Computed values

NaSbO3 (sodium antimonate) (Fd-3m) was studied in r2SCAN, where its magnetization M equals 0.00 μB per atom.